When the N_C defect in 3C-SiC (F-43m, No. 216) (in its lowest form at each charge) is calculated with DFT-HSE06 (remark: not checked against measurements), the ΔE_f (q = +1, E_F = E_VBM) at a hydrostatic volume change ΔV/V_0 = -1.5% is -62 meV, the ΔE_f (q = +1, E_F = E_VBM) at a hydrostatic volume change ΔV/V_0 = +1.5% is 60 meV, the ΔE_form (-2% biaxial strain, (001) plane, q = +1, E_F at VBM) is -28 meV, the ΔE_form (+2% biaxial strain, (001) plane, q = +1, E_F at VBM) is 253 meV, the strain-induced shift in formation energy for charge state q = +1 with E_F at the valence band maximum, uniaxial stress along [110], ε = -1% is 40 meV and the strain-induced shift in formation energy for charge state q = +1 with E_F at the valence band maximum, uniaxial stress along [110], ε = +1% is 68 meV.